First-principles data

Ba3Ir2O9 (R-3c) by DFT-r2SCAN → rigidity modulus 32 GPa, modulus of elasticity in tension 85 GPa
AlNOZn (Pmc21) by DFT-r2SCAN → formation enthalpy -1.70 eV atom⁻¹
Ca2O4V (Pbam) by r2SCAN+U (remark: the magnetic order is undecided) → largest local moment 0.80 Bohr magnetons, volume magnetization μ0M 0.14 T, energy of the lowest non-ferromagnetic order relative to the ferromagnetic state 0.0 meV per magnetic atom
pyrochlore O7Sn2Ta2 by DFT-r2SCAN → rigidity modulus 92 GPa, modulus of elasticity in tension 234 GPa